First-principles data

crystal & space group & case & theory & density of states within about 0.4 eV of the Fermi level [states/eV per atom] \\
\hline
BaPdRhGe$_{2}$ & I-4m2 & - & SG4 & 0.630 \\
(001)-oriented AuSn surface & Pnma & 5.6 Å film & HSE & 0.436 \\
ZrTi$_{5}$C$_{6}$ & C2/m & B replacing C (site 1 of 2), 1 in 18 & r²SCAN+D3(BJ) & 0.162 \\
Ru2Si & Pnma & Mn substituting for Si, 1 in 8 & GGA-PBEsol & 0.755 \\
Ge$_{3}$Si$_{2}$C & P3m1 & - & HISS & 0.036 \\
LuScGe$_{2}$ & Pm & - & WC & 0.493 \\
Ti$_{3}$Nb$_{3}$Al$_{10}$ & Cmmm & neutral Ti antisite on the Al site (next to 8 Al and 4 Nb), 32-atom cell & r²SCAN & 0.535 \\
YHf$_{2}$Zr$_{3}$N$_{6}$ & P-1 & neutral Zr antisite on the Hf site, 36-atom cell & r²SCAN & 0.294 \\